Simulation summary

1. polar orthorhombic HfO2 with both Sn substitution (3.12% of cation sites) and uncompensated O-site vacancies (3.12% of O sites), zero external stress, one Hf31SnO62 SQS supercell, one domain, index 1 for the long axis and 3 for the polar axis, pointing along P relative to fluorite: DFT (PBEsol) (remark: not checked against measurements) elastic constant C11 366 GPa, elastic constant C22 369 GPa, elastic constant C33 373 GPa, elastic constant C23 122 GPa, elastic constant C13 111 GPa, elastic constant C12 139 GPa
2. Be-substituted wurtzite GaN, 6.25% on cation sites, with 2.08% of N sites vacant to compensate, no applied stress, one SQS realization with cell contents Ga45Be3N47, uniformly poled (one domain): DFT (r2SCAN) (remark: not checked against measurements) elastic constant C11 343 GPa, elastic constant C12 125 GPa, elastic constant C13 91 GPa, elastic constant C33 379 GPa, elastic constant C44 91 GPa
3. polar orthorhombic (space group No. 29) ZrO2 co-substituted with Al (3.12% of cation sites) and Gd (3.12% of cation sites) plus compensating O-site vacancies (1.56% of O sites), zero external stress, one Zr30AlGdO63 SQS supercell, one domain, index 1 for the long axis and 3 for the polar axis, pointing along P relative to fluorite: r2SCAN+rVV10 (remark: not checked against measurements) elastic constant C11 331 GPa, elastic constant C22 374 GPa, elastic constant C33 371 GPa, elastic constant C23 125 GPa, elastic constant C13 102 GPa, elastic constant C12 133 GPa
4. Pca2₁ HfO2 with 3.12% Ba on cation sites, compensated by vacancies on 1.56% of O sites, single-domain (111) epitaxial film at -1% in-plane biaxial strain, single Hf31BaO63 SQS, 1 ∥ long axis, 3 ∥ polarization defined relative to the fluorite phase: DFT (r2SCAN) (remark: not checked against measurements) elastic constant C11 395 GPa, elastic constant C22 385 GPa, elastic constant C33 387 GPa, elastic constant C23 127 GPa, elastic constant C13 118 GPa, elastic constant C12 149 GPa
5. wurtzite Ga0.75Sc0.25N with 8.33% In on the cation sublattice, no applied stress, one SQS realization with cell contents Ga32Sc12In4N48, uniformly poled (one domain): DFT (LDA) (remark: not checked against measurements) elastic constant C11 290 GPa, elastic constant C12 143 GPa, elastic constant C13 123 GPa, elastic constant C33 259 GPa, elastic constant C44 74 GPa
6. Ca/Zr co-substituted wurtzite GaN with cation-site fractions of 8.33% Ca and 8.33% Zr, (0001) film, ε_xx = ε_yy = +2%, single SQS cell (Ga40Ca4Zr4N48), single ferroelectric domain: DFT (PBEsol) (remark: not checked against measurements) elastic constant C11 257 GPa, elastic constant C12 105 GPa, elastic constant C13 96 GPa, elastic constant C33 247 GPa, elastic constant C44 79 GPa
7. polar o-Hf0.5Zr0.5O2 co-doped on the cation sublattice with In (6.25%) and Ta (6.25%), zero external stress, one Hf14Zr14In2Ta2O64 SQS supercell, one domain, index 1 for the long axis and 3 for the polar axis, pointing along P relative to fluorite: r2SCAN+rVV10 (remark: not checked against measurements) elastic constant C11 373 GPa, elastic constant C22 397 GPa, elastic constant C33 383 GPa, elastic constant C23 131 GPa, elastic constant C13 108 GPa, elastic constant C12 147 GPa
8. wurtzite AlN with O on 6.25% of the anion sites and compensating vacancies on 2.08% of the cation sites, (0001) film at +3% biaxial strain, Al47N45O3 cell, single domain: r2SCAN+rVV10 (remark: not checked against measurements) elastic constant C11 339 GPa, elastic constant C12 95 GPa, elastic constant C13 105 GPa, elastic constant C33 276 GPa, elastic constant C44 127 GPa
9. wurtzite AlN with Si on 6.25% of the cation sites and compensating vacancies on 2.08% of the cation sites, (0001) film at -3% biaxial strain, one quasi-random Al44Si3N48 cell, single domain: DFT (r2SCAN) (remark: not checked against measurements) elastic constant C11 455 GPa, elastic constant C12 180 GPa, elastic constant C13 107 GPa, elastic constant C33 458 GPa, elastic constant C44 107 GPa
10. wurtzite Al0.75Sc0.25N with 12.5% Gd on the cation sublattice, no applied stress, one SQS realization with cell contents Al30Sc12Gd6N48, uniformly poled (one domain): DFT (PBEsol) (remark: not checked against measurements) elastic constant C11 257 GPa, elastic constant C12 141 GPa, elastic constant C13 124 GPa, elastic constant C33 189 GPa, elastic constant C44 86 GPa
11. wurtzite GaN with O on 12.5% of the anion sites and compensating vacancies on 4.17% of the cation sites, stress-free, Ga46N42O6 cell, single domain: r2SCAN+rVV10 (remark: not checked against measurements) elastic constant C11 326 GPa, elastic constant C12 125 GPa, elastic constant C13 91 GPa, elastic constant C33 364 GPa, elastic constant C44 87 GPa
12. Pca2₁ ZrO2 with 3.12% Sr on cation sites, compensated by vacancies on 1.56% of O sites, single-domain (111) epitaxial film at +2% in-plane biaxial strain, single Zr31SrO63 SQS, 1 ∥ long axis, 3 ∥ polarization defined relative to the fluorite phase: r2SCAN+rVV10 (remark: not checked against measurements) elastic constant C11 288 GPa, elastic constant C22 350 GPa, elastic constant C33 354 GPa, elastic constant C23 110 GPa, elastic constant C13 82 GPa, elastic constant C12 107 GPa
13. wurtzite Ga0.75Sc0.25N with 2.08% B on the cation sublattice, no applied stress, one SQS realization with cell contents Ga35Sc12BN48, uniformly poled (one domain): r2SCAN+rVV10 (remark: not checked against measurements) elastic constant C11 304 GPa, elastic constant C12 145 GPa, elastic constant C13 122 GPa, elastic constant C33 268 GPa, elastic constant C44 83 GPa
14. Pca2₁ Hf0.5Zr0.5O2 with 12.5% Ga on cation sites, compensated by vacancies on 3.12% of O sites, single-domain (001) epitaxial film at +2% in-plane biaxial strain, single Hf14Zr14Ga4O62 SQS, 1 ∥ long axis, 3 ∥ polarization defined relative to the fluorite phase: r2SCAN+rVV10 (remark: not checked against measurements; the polar phase is strongly distorted) elastic constant C11 203 GPa, elastic constant C22 329 GPa, elastic constant C33 332 GPa, elastic constant C23 106 GPa, elastic constant C13 61 GPa, elastic constant C12 58 GPa
15. polar o-Hf0.5Zr0.5O2 co-doped on the cation sublattice with Al (12.5%) and Ta (12.5%), zero external stress, one Hf12Zr12Al4Ta4O64 SQS supercell, one domain, index 1 for the long axis and 3 for the polar axis, pointing along P relative to fluorite: DFT (LDA) (remark: not checked against measurements) elastic constant C11 329 GPa, elastic constant C22 372 GPa, elastic constant C33 373 GPa, elastic constant C23 126 GPa, elastic constant C13 91 GPa, elastic constant C12 124 GPa
16. wurtzite GaN with 8.33% In on the cation sublattice, (0001) film, ε_xx = ε_yy = -2%, single SQS cell (Ga44In4N48), single ferroelectric domain: DFT (PBEsol) (remark: not checked against measurements) elastic constant C11 359 GPa, elastic constant C12 154 GPa, elastic constant C13 103 GPa, elastic constant C33 403 GPa, elastic constant C44 83 GPa
17. wurtzite GaN with 50% Sc on the cation sublattice, (0001) film, ε_xx = ε_yy = -1%, single SQS cell (Ga24Sc24N48), single ferroelectric domain: DFT (PBEsol) (remark: not checked against measurements) elastic constant C11 259 GPa, elastic constant C12 148 GPa, elastic constant C13 129 GPa, elastic constant C33 166 GPa, elastic constant C44 71 GPa
18. wurtzite GaN with Sc on 16.7% of the cation sites, (0001) film at -3% biaxial strain, one quasi-random Ga40Sc8N48 cell, single domain: DFT (PBEsol) (remark: not checked against measurements) elastic constant C11 335 GPa, elastic constant C12 165 GPa, elastic constant C13 124 GPa, elastic constant C33 363 GPa, elastic constant C44 68 GPa
19. Zn/Sn co-substituted wurtzite AlN with cation-site fractions of 4.17% Zn and 4.17% Sn, no applied stress, one SQS realization with cell contents Al44Zn2Sn2N48, uniformly poled (one domain): DFT (LDA) (remark: not checked against measurements) elastic constant C11 380 GPa, elastic constant C12 141 GPa, elastic constant C13 111 GPa, elastic constant C33 363 GPa, elastic constant C44 108 GPa
20. polar orthorhombic (Pca21) HfO2 with Yb on 12.5% of the cation sites and compensating vacancies on 3.12% of the O sites, stress-free, one quasi-random Hf28Yb4O62 cell, single domain, axis 1 the long one and 3 along the polarization as counted from fluorite: hybrid DFT (HSE06) (remark: not checked against measurements) elastic constant C11 335 GPa, elastic constant C22 394 GPa, elastic constant C33 397 GPa, elastic constant C23 131 GPa, elastic constant C13 104 GPa, elastic constant C12 137 GPa
21. polar orthorhombic (Pca21) Hf0.5Zr0.5O2, (111) film at -2% biaxial strain, one quasi-random Hf16Zr16O64 cell, single domain, axis 1 the long one and 3 along the polarization as counted from fluorite: DFT (LDA) (remark: not checked against measurements) elastic constant C11 460 GPa, elastic constant C22 421 GPa, elastic constant C33 384 GPa, elastic constant C23 146 GPa, elastic constant C13 154 GPa, elastic constant C12 200 GPa
22. Pca2₁ ZrO2 with 3.12% Ca on cation sites, compensated by vacancies on 1.56% of O sites, single-domain (001) epitaxial film at -1% in-plane biaxial strain, single Zr31CaO63 SQS, 1 ∥ long axis, 3 ∥ polarization defined relative to the fluorite phase: DFT (r2SCAN) (remark: not checked against measurements) elastic constant C11 382 GPa, elastic constant C22 379 GPa, elastic constant C33 388 GPa, elastic constant C23 134 GPa, elastic constant C13 120 GPa, elastic constant C12 162 GPa
23. polar orthorhombic (Pca21) Hf0.5Zr0.5O2 with Ga on 6.25% of the cation sites, Sc on 6.25% of the cation sites and compensating vacancies on 3.12% of the O sites, stress-free, one quasi-random Hf14Zr14Ga2Sc2O62 cell, single domain, axis 1 the long one and 3 along the polarization as counted from fluorite: DFT (LDA) (remark: not checked against measurements; a more distorted form of the stress-free polar phase is lower) elastic constant C11 316 GPa, elastic constant C22 362 GPa, elastic constant C33 361 GPa, elastic constant C23 121 GPa, elastic constant C13 95 GPa, elastic constant C12 118 GPa
24. wurtzite AlN with Y on 16.7% of the cation sites, with the dopants confined to every second basal plane, stress-free, Al40Y8N48 cell, single domain: DFT (PBEsol) (remark: not checked against measurements) elastic constant C11 296 GPa, elastic constant C12 130 GPa, elastic constant C13 116 GPa, elastic constant C33 277 GPa, elastic constant C44 82 GPa
25. Pca2₁ ZrO2 with 3.12% Be on cation sites, compensated by vacancies on 1.56% of O sites, single-domain (111) epitaxial film at 0% in-plane biaxial strain, single Zr31BeO63 SQS, 1 ∥ long axis, 3 ∥ polarization defined relative to the fluorite phase: r2SCAN+rVV10 (remark: not checked against measurements) elastic constant C11 346 GPa, elastic constant C22 361 GPa, elastic constant C33 343 GPa, elastic constant C23 113 GPa, elastic constant C13 108 GPa, elastic constant C12 139 GPa
26. Zn/Ti co-substituted wurtzite AlN with cation-site fractions of 8.33% Zn and 8.33% Ti, no applied stress, one SQS realization with cell contents Al40Zn4Ti4N48, uniformly poled (one domain): DFT (PBEsol) (remark: not checked against measurements) elastic constant C11 347 GPa, elastic constant C12 140 GPa, elastic constant C13 115 GPa, elastic constant C33 304 GPa, elastic constant C44 100 GPa
27. wurtzite AlN with 27.1% Sc on the cation sublattice, (0001) film, ε_xx = ε_yy = -1%, single SQS cell (Al35Sc13N48), single ferroelectric domain: DFT (r2SCAN) (remark: not checked against measurements) elastic constant C11 337 GPa, elastic constant C12 153 GPa, elastic constant C13 131 GPa, elastic constant C33 271 GPa, elastic constant C44 98 GPa
28. Li/P co-substituted wurtzite AlN with cation-site fractions of 4.17% Li and 4.17% P, no applied stress, one SQS realization with cell contents Al44Li2P2N48, uniformly poled (one domain): hybrid DFT (HSE06) (remark: not checked against measurements) elastic constant C11 385 GPa, elastic constant C12 134 GPa, elastic constant C13 105 GPa, elastic constant C33 359 GPa, elastic constant C44 118 GPa
29. polar o-ZrO2 co-doped on the cation sublattice with La (6.25%) and Nb (6.25%), zero external stress, one Zr28La2Nb2O64 SQS supercell, one domain, index 1 for the long axis and 3 for the polar axis, pointing along P relative to fluorite: hybrid DFT (HSE06) (remark: not checked against measurements) elastic constant C11 292 GPa, elastic constant C22 379 GPa, elastic constant C33 372 GPa, elastic constant C23 127 GPa, elastic constant C13 86 GPa, elastic constant C12 113 GPa
30. ZrO2 (Pca2₁) doped with Ce at 6.25% of the cation sublattice, zero external stress, one Zr30Ce2O64 SQS supercell, one domain, index 1 for the long axis and 3 for the polar axis, pointing along P relative to fluorite: DFT (PBEsol) (remark: not checked against measurements) elastic constant C11 353 GPa, elastic constant C22 370 GPa, elastic constant C33 358 GPa, elastic constant C23 128 GPa, elastic constant C13 114 GPa, elastic constant C12 145 GPa
31. Pca2₁ HfO2 with 6.25% In on cation sites, compensated by vacancies on 1.56% of O sites, single-domain (001) epitaxial film at 0% in-plane biaxial strain, single Hf30In2O63 SQS, 1 ∥ long axis, 3 ∥ polarization defined relative to the fluorite phase: DFT (PBEsol) (remark: not checked against measurements) elastic constant C11 373 GPa, elastic constant C22 385 GPa, elastic constant C33 387 GPa, elastic constant C23 132 GPa, elastic constant C13 119 GPa, elastic constant C12 150 GPa
32. Pca2₁ ZrO2 with 6.25% Gd on cation sites, compensated by vacancies on 1.56% of O sites, single-domain (001) epitaxial film at 0% in-plane biaxial strain, single Zr30Gd2O63 SQS, 1 ∥ long axis, 3 ∥ polarization defined relative to the fluorite phase: r2SCAN+rVV10 (remark: not checked against measurements) elastic constant C11 353 GPa, elastic constant C22 378 GPa, elastic constant C33 382 GPa, elastic constant C23 132 GPa, elastic constant C13 117 GPa, elastic constant C12 147 GPa